First-principles data

A pair made of a carbon-for-oxygen substitution and a lanthanum-for-hafnium substitution in ferroelectric orthorhombic HfO₂ (charge 0, spin 1/2, on the O site with 4 Hf at a mean 2.18 Å, about C1 symmetry, nucleus: Hf with 7 O at 1.99 to 2.61 Å and 1 C at 2.14 Å, 2.14 Å from the atom with the most spin) was studied in DD-PBE0 on HSE06 geometries (remark: the electron may be partly the host's own), where its Voronoi spin population of the atom equals 0.002 electrons.
Ru on Si's site in 4H-SiC (P63mc) (4H polytype, charge +1, spin 1/2, on the hexagonal site of Si, about C1 symmetry, nucleus: Si with 4 C at 1.87 to 1.91 Å, 3.11 Å from the atom with the most spin) was studied in HSE06 (remark: sensitive to the k-mesh), where its Voronoi spin population of the atom equals 0.011 electrons, its PAW-sphere s spin population of the atom equals 0.002 electrons, its site-projected net spin of p character (PAW sphere) equals 0.006 electrons and its d contribution to the site's PAW-sphere spin magnetisation equals 0.001 electrons.